K4PbP2 (R-3m) / PET-OMat-S (machine-learned potential) / wavenumber of the lowest-lying optical phonon at the Brillouin zone centre (negative if imaginary) -114.8 cm-1
LaB6 (Pm-3m) / GGA-PBEsol / wavenumber of the lowest-lying optical phonon at the Brillouin zone centre (negative if imaginary) 186.3 cm-1
cubic BaZrO<sub>3</sub> (No. 221), (001)-plane biaxial strain: +1.5% / MACE-MPA-0 (machine-learned potential) / wavenumber of the lowest-lying optical phonon at the Brillouin zone centre (negative if imaginary) 67.98 cm-1
KNbCl<sub>6</sub> (No. 216), +2.4% (001) biaxial strain, out-of-plane dimension fixed / SevenNet-l3i5+D3(BJ) (machine-learned potential) / wavenumber of the lowest-lying optical phonon at the Brillouin zone centre (negative if imaginary) -26.62 cm-1